O_i in low-density a-InGaZnO4 (ρ = 4.75 g/cm³), at a site where it rests at charge 0 as a peroxide ion, with O bonded to Ga at 1.86 Å, and O bonded to Zn at 1.97 Å, In at 2.14 Å; HISS (remark: a learned potential made the glass; not checked against measurements, and a related check on crystals missed; a single hole may be bound too weakly; one site in one model); transition level below conduction band (0/-1) 0.81 eV; transition level below conduction band (-1/-2) 1.66 eV; transition level above valence band (0/-1) 2.59 eV; transition level above valence band (-1/-2) 1.74 eV
amorphous multicomponent oxide with In, Ga and Zn cations in a mole ratio of 1:1:4, O atom (neighbours Zn at 1.95 Å (which has 4 O), Zn at 1.97 Å (3 O), Zn at 2.00 Å (4 O), In at 2.30 Å (5 O); 1.88 Å from the defect) at an O vacancy (charge +2; the missing O was bonded to 1 In and 3 Zn; nearest metals In at 2.0 Å, Zn at 2.4 Å, Zn at 2.4 Å, Zn at 2.5 Å and Zn at 3.1 Å), spectral broadening 1 eV, measured ZnO peak used as the energy calibration standard; r²SCAN with a full core hole (remark: not checked against measurements; a learned potential made the glass); peak cross-section of the O K-edge absorption (1st of 4 peaks) 1.13 Mb; peak cross-section of the O K-edge absorption (2nd of 4 peaks) 0.77 Mb; peak cross-section of the O K-edge absorption (3rd of 4 peaks) 0.53 Mb; peak cross-section of the O K-edge absorption (4th of 4 peaks) 0.52 Mb
aqueous cleavage of the Si-N bond of Si(OH)3-NHSiH3 (a cluster model of silicon nitride) by HO2⁻ (keeping its O-O bond), 3 additional explicit water molecules, 1 M etchant, associative mechanism; r²SCAN-D4/SMD//B3LYP-D4 (remark: this method missed its lab check); Gibbs energy of the reactant complex relative to the separated reactants (25 °C) -19.2 kJ/mol; Gibbs energy of the first transition state relative to the separated reactants (Si-O forms, 25 °C) 26.2 kJ/mol; Gibbs energy of the first intermediate relative to the separated reactants (adduct, 25 °C) 5.2 kJ/mol; Gibbs energy of the second transition state relative to the separated reactants (H transfer, 25 °C) 23.8 kJ/mol; Gibbs energy of the second intermediate relative to the separated reactants (adduct, 25 °C) 12.6 kJ/mol; Gibbs energy of the third transition state relative to the separated reactants (H transfer, 25 °C) 15.6 kJ/mol
gaseous TaBr, name: tantalum monobromide; PBE0-D3(BJ)//ωB97X-D3(BJ) (remark: not checked against measurements; a ground state's spin is unsure); adiabatic electron affinity 1.37 eV
cyclo[C(CHCH3)CHCHCHCH] surface species on nickel (111); rev-vdW-DF2 (remark: this method missed its lab check on binding energies); harmonic free energy of adsorption at 10 Pa (200 °C) -1.42 eV; harmonic free energy of adsorption at 10 Pa (300 °C) -1.12 eV; harmonic free energy of adsorption at 10 Pa (400 °C) -0.83 eV
TaNF2 adsorbed on N-terminated ε-TaN(10-11); optB88-vdW//rev-vdW-DF2 (remark: the same calculation in rev-vdW-DF2 missed its lab check); formation energy (against Ta(s), HF(g), NH3(g) and H2(g)) -5.66 eV
Mo(110), with half a layer of O in threefold hollows (2×1), C atom (bonded to 3 H and N; one of 8 alike) of intact adsorbed Zr(NMe2)4, coverage 0.89 per nm²; PBEsol ΔSCF on r²SCAN+rVV10 geometries (remark: not checked against measurements; partly dissociated, with a bond stretched by over 18%); core-level C 1s binding-energy shift (relative to C bonded to 3 H and N in gaseous Zr(NMe2)4, after adding the adsorbate-free surface's work function) -0.59 eV
gas-phase ion-pair formation e⁻ + OMCTS → C7H21O4Si4⁺ (SMILES C[Si]1O[Si](C)(C)O[Si](C)(C)O[Si](C)(C)O1) + CH3⁻ + e⁻, parent molecule: octamethylcyclotetrasiloxane; r²SCAN-D4//ωB97X-D3(BJ) (remark: not checked against measurements); thermochemical threshold energy at 0 K 9.54 eV
gas-phase reaction B(OEt)3 + H2S → B(OEt)2(SH) + EtOH; transition-state theory on r²SCAN-D4//PBE0-D3(BJ) (remark: not checked against measurements; the barrier from the reactants' complex may be much higher); log10 of the rate per molecule in s⁻¹ under 100 Pa of the co-reactant (200 °C) -8.7; log10 of the rate per molecule in s⁻¹ under 100 Pa of the co-reactant (300 °C) -6.8; log10 of the rate per molecule in s⁻¹ under 100 Pa of the co-reactant (400 °C) -5.4
(0001) face of bare cobalt, ordered monolayer of the alcohol C8H18O (R-OH → RO* + ½ H2, R = octyl), 5.44 molecules/nm², 2 per cell; optB88-vdW on rev-vdW-DF2 geometries (remark: not checked against measurements; uncertain by about 0.2 μB); change in the ferromagnetic slab's spin moment on coating -0.1 μB per molecule
alpha-Al2O3, Cl(i) diffusion, path: the lowest for long-range travel, charge +1; r²SCAN (remark: a rival form or path lies close; not checked against measurements); migration barrier at a hydrostatic volume change of -1.5% 1.587 eV; migration barrier at a hydrostatic volume change of +1.5% 1.641 eV; migration barrier at -2% biaxial strain in the (001) plane 1.196 eV; migration barrier at -1% strain under uniaxial stress along [100] in the most favourable orientation 1.495 eV; migration barrier at +1% strain under uniaxial stress along [100] in the most favourable orientation 1.660 eV
reaction of gaseous Nb(CH3O)5 with 2/3 Si3H8(g) to give solid NbSi2, 5 CO(g) and 61/6 H2(g); optB88-vdW//rev-vdW-DF2 (remark: this method missed its lab check, putting depositions too far uphill); electronic reaction energy 9.39 eV; reaction free energy with each gas at 1 bar (200 °C) -0.59 eV; reaction free energy with each gas at 1 bar (300 °C) -2.26 eV; reaction free energy with each gas at 1 bar (400 °C) -3.94 eV
monoclinic ZrO2 (P21/c, #14), native O interstitial adjacent to a Si dopant on a Zr site, ground-state configuration in each charge state; HSE06 (remark: not checked against measurements); relaxation volume (charge -2, Fermi level at the valence band top) -3.5 Å³; relaxation volume (charge -2, Fermi level at the conduction band bottom) -2.4 Å³; slope of the formation energy with tensile biaxial strain in the (001) plane (charge -2, Fermi level at the valence band top) -2 meV/%; slope of the formation energy with tensile strain under uniaxial stress along [100] (charge -2, Fermi level at the valence band top) -10 meV/%
O vacancy with 2 added H atoms near the amorphous HfO2/amorphous InGa3Zn2O8 interface, 2.0 Å from interface 1 on the amorphous HfO2 side; r²SCAN (remark: one site in one model; includes a wider rearrangement of the stack; a lower structure may be missing; the passivant doesn't stay bonded at the defect; not checked against measurements); passivation reaction energy (negative if exothermic) exchanging atoms with H2 molecules (Fermi level at mid-gap of amorphous InGa3Zn2O8) -3.10 eV
the reaction Ru(dmbd)(CO)3* → Ru(dmbd)(CO)2* + CO* on Ru(0001), dmbd: 2,3-dimethylbutadiene; harmonic transition-state theory on RPBE//rev-vdW-DF2 (remark: a ligand is bound by another atom than usual); log10 of the forward rate constant in s⁻¹ (200 °C) 12.6; log10 of the forward rate constant in s⁻¹ (300 °C) 12.6; log10 of the forward rate constant in s⁻¹ (400 °C) 12.6
gaseous Si(SiH3)F, name: fluoro(silyl)silicon; PBE0-D3(BJ)//ωB97X-D3(BJ) (remark: not checked against measurements); vertical electron affinity 1.26 eV; adiabatic electron affinity 1.44 eV; anion vertical detachment energy 1.59 eV